Calculated properties

bare, unpassivated ($\bar{1}$11) surface of the monoclinic polymorph of HfO$_2$, C atom (bonded to 2 H, C and Zn, and to Hf of the surface) of intact adsorbed ZnEt2, coverage 0.76 per nm²
functional: r²SCAN ΔSCF on r²SCAN+rVV10 geometries
remark: its lab check passed, but had no case like this
core-level C 1s binding energy (from the vacuum level of the adsorbate-free surface, calibrated to one measured line): 288.66 eV

the product complex of the gas-phase reaction Al(CH3CH(CH3)O)(CH3)2 + Si(OH)(NH2)3 → Al(OSi(NH2)3)(CH3)2 + CH3CH(CH3)OH, singlet; second reactant: a molecular model of a silanol on nitride; surface modeled: silicon nitride
functional: ωB97X-D3(BJ)
entropy at 298 K and 1 bar relative to the separated reactants: -216.3 J/(mol K)
total Hirshfeld charge on the first reactant's atoms: 0.04 e

RuAl (space group Pm-3m), free-standing 0.75 nm thick (100) film, 5 atomic layers, both faces Al-terminated, with 5.6 H atoms/nm² adsorbed in an ordered layer on the top face, 300 K, current along [011]
functional: PBEsol on rescaled r²SCAN geometries
remark: not checked against measurements
ballistic conductance per width (Fermi level shifted by -0.2 eV): 7.43 G₀/nm
ballistic conductance per width (Fermi level shifted by -0.1 eV): 5.99 G₀/nm
ballistic conductance per width (Fermi level shifted by +0.1 eV): 4.79 G₀/nm
ballistic conductance per width (Fermi level shifted by +0.2 eV): 4.63 G₀/nm

monoclinic Ga$_2$O$_3$, Na-on-Ga substitution, charge -1, spin 1/2, on the Ga site with 6 O at a mean 2.00 Å, about C1 symmetry, nucleus: O with 2 Ga at 1.90 to 2.05 Å and 1 Na at 2.28 Å, with the most spin
functional: r²SCAN on HSE06 geometries
quadrupole coupling eQVzz/h of ¹⁷O: -12.1 MHz
net spin on the atom (in its Voronoi cell): 0.775 electrons

Mg impurity at the Σ5 (310)[001] symmetric tilt grain boundary in face-centered cubic Al, one solute atom per 1.01 nm²
functional: r2SCAN meta-GGA
remark: not checked against measurements
free-surface segregation energy from a substitutional site in bulk Al (negative if bound) (solute left where the cleavage finds it): -0.36 eV

polar orthorhombic ZrO$_2$ (space group 29) with a cation-site Ti fraction of 6.25%, clamped to the polar phase's (111) plane at -3% biaxial strain, in its own lowest orientation, one quasi-random Zr30Ti2O64 cell
functional: DFT (PBEsol)
remark: not checked against measurements
energy relative to the polar Pca21 film: -0.8 meV per formula unit

gas-phase dissociative electron attachment e⁻ + Ni(OMe)2 → Ni(OMe)⁻ + OCH3
functional: B2GP-PLYP-D3(BJ)//ωB97X-D3(BJ)
remark: not checked against measurements; a ground state's spin is unsure
thermochemical threshold energy at 0 K: 2.63 eV

amorphous In-Zn oxide (In:Zn = 1:1), H atom (neighbours Zn at 1.74 Å (which has 4 O), Zn at 1.76 Å (4 O); nearest O at 2.30 and 2.36 Å) with the most spin in its sphere at interstitial H (charge 0; as H on metal; nearest metals Zn at 1.7 Å, Zn at 1.8 Å, In at 3.0 Å, In at 3.1 Å and Zn at 3.2 Å)
functional: r2SCAN meta-GGA
remark: a learned potential made the glass; the structure isn't a minimum in HSE06; this form is never the stable one in HSE06
net s spin on the atom (in its PAW sphere): 0.177 electrons